Simulation summary

RPBE predicts that In3AlO6 (R-3) (R3 order with 12% unlike pairs) (remark: doubtful: it includes the strain energy of another functional's geometry) has an energy difference ΔE with respect to the R3 arrangement having 50% dissimilar-atom pairs of 17.76 meV/atom.
PBEsol gives Ga3ScO6 (R3, #146) (R3 order with 39% unlike pairs) an energy difference ΔE with respect to the R3 arrangement having 50% dissimilar-atom pairs of 1.068 meV/atom.
r2SCAN gives SnSb2O6 (R3) (R3 order with 35% unlike pairs) an energy difference ΔE with respect to the R3 arrangement having 50% dissimilar-atom pairs of 1.790 meV/atom.